interstitially incorporated Mo in amorphous GeS2, ensemble mean over amorphous models, lowest-energy site in each / r2SCAN+rVV10 on r2SCAN geometries (remark: not checked against measurements; a learned potential made the glass; the guest binds to a flaw of the glass in some cells) / (+1/0) thermodynamic transition level above the valence band edge 0.36 eV
Ti_W point defect in suspended monolayer 2H-WTe2 / rev-vdW-DF2 (remark: such values missed their lab check) / (+1/0) thermodynamic transition level above the valence band edge -0.22 eV / (+1/0) thermodynamic transition level below the conduction band edge 1.32 eV / ε(+1/0) vs. vacuum -5.12 eV / (0/−1) thermodynamic transition level above the valence band edge 0.42 eV / (0/−1) thermodynamic transition level below the conduction band edge 0.68 eV / ε(0/-1) vs. vacuum -4.48 eV
rhombohedral BaTiO3, point defect Sb_Ba / DD-RSH-CAM / (+3/+1) thermodynamic transition level above the valence band edge 1.65 eV / (+3/+1) thermodynamic transition level below the conduction band edge 3.54 eV
Si, Si_i-As_Si, total spin moment of 0 μB in the +3 charge state and 1 μB in the +2 charge state / HSE06 hybrid DFT (remark: one charge is never the lowest (negative U); the pair isn't bound at some charges) / (+3/+2) thermodynamic transition level above the valence band edge 0.25 eV / (+3/+2) thermodynamic transition level below the conduction band edge 0.89 eV
ordered GeSe0.25S0.75 (P-1), point defect P_Ge, ordered alloy, 2i site coordinated by 2 S and 1 Se, mean distance 2.47 Å / r2SCAN+rVV10 with HSE06 band edges (remark: this method missed its lab check) / (+1/−1) thermodynamic transition level above the valence band edge 1.00 eV / (+1/−1) thermodynamic transition level below the conduction band edge 0.62 eV
ordered AlSb0.75As0.25 (P-43m), point defect Li_Al, atomically ordered alloy / r2SCAN+rVV10 with HSE06 band edges (remark: not converged with the cell's size; spin-orbit coupling matters here, and is left out) / (0/−1) thermodynamic transition level above the valence band edge 0.17 eV / (0/−1) thermodynamic transition level below the conduction band edge 1.25 eV
4H-SiC, F_i-Vac_Si, at the h site of Si, total magnetic moment 0 μ_B for q = +1 and 1 μ_B for q = 0 / DD-r2SCAN (remark: the same atoms are lower as another defect; the spin is unsure) / (+1/0) thermodynamic transition level above the valence band edge 0.29 eV / (+1/0) thermodynamic transition level below the conduction band edge 3.21 eV
GaN, S_N-F_N, total spin moment of 1 μB in the +2 charge state and 0 μB in the +1 charge state / HSE06 hybrid DFT (remark: one charge is never the lowest (negative U); the pair isn't bound at some charges) / (+2/+1) thermodynamic transition level above the valence band edge 1.56 eV / (+2/+1) thermodynamic transition level below the conduction band edge 1.65 eV
HfO2 (Pca21), Mg_Hf-La_Hf, lowest-energy configuration for each charge state / DD-r2SCAN (remark: the pair may not be bound; not checked against measurements) / (−1/−3) thermodynamic transition level above the valence band edge 2.12 eV / pressure coefficient of the energy separation from the VBM up to the (-1/-3) level 15 meV/GPa / pressure coefficient of the energy separation from the (-1/-3) level up to the CBM -3 meV/GPa
low quartz (SiO2), P_Si-B_Si, μ_tot(q = 0) = 0 μB, μ_tot(q = -1) = 1 μB, q = 0 in a metastable atomic configuration / HISS (remark: one charge is never the lowest (negative U); this method missed its lab check) / (0/−1) thermodynamic transition level above the valence band edge 8.41 eV / (0/−1) thermodynamic transition level below the conduction band edge 0.57 eV
ordered Ga0.25Al0.75P (P-43m), point defect Co_Al, atomically ordered alloy / HSE06 hybrid DFT (remark: less sure for a partly filled d or f shell; this method missed its lab check) / (0/−1) thermodynamic transition level above the valence band edge 0.36 eV / (0/−1) thermodynamic transition level below the conduction band edge 1.94 eV
AlN, Zr_Al-O_N, lowest-energy configuration for each charge state / DD-r2SCAN (remark: the spin is unsure; not checked against measurements) / (0/−1) thermodynamic transition level above the valence band edge 5.38 eV / pressure coefficient of the energy separation from the VBM up to the (0/-1) level 28 meV/GPa / pressure coefficient of the energy separation from the (0/-1) level up to the CBM 16 meV/GPa
Al7BN8 (Cm), point defect Ru_i, atomically ordered alloy / r2SCAN with HSE06 band edges (remark: a lower state may be missing; less sure for a partly filled d or f shell; the host's gap may be too narrow) / (+2/0) thermodynamic transition level above the valence band edge 2.15 eV / (+2/0) thermodynamic transition level below the conduction band edge 2.93 eV / (0/−1) thermodynamic transition level above the valence band edge 3.54 eV / (0/−1) thermodynamic transition level below the conduction band edge 1.55 eV
antiferrodistortive SrTiO3, point defect Tc_Ti, total spin moment of 3 μB in the 0 charge state and 2 μB in the -1 charge state / DD-r2SCAN (remark: depends on the cell's size; may include a distortion of the host itself) / (0/−1) thermodynamic transition level above the valence band edge 3.56 eV / (0/−1) thermodynamic transition level below the conduction band edge 0.19 eV
zinc-blende GaP (F-43m), Nb on Ga's site / DD-RSH-CAM (remark: less sure for a partly filled d or f shell; a charge may not be stable) / (+2/+1) thermodynamic transition level above the valence band edge 0.07 eV / (+2/+1) thermodynamic transition level below the conduction band edge 2.24 eV
hafnon (HfSiO4), point defect Co_Hf, total spin moment of 3 μB in the -2 charge state and 2 μB in the -3 charge state / HSE06 hybrid DFT (remark: the host itself traps this carrier about as well) / (−2/−3) thermodynamic transition level above the valence band edge 7.14 eV / (−2/−3) thermodynamic transition level below the conduction band edge 0.10 eV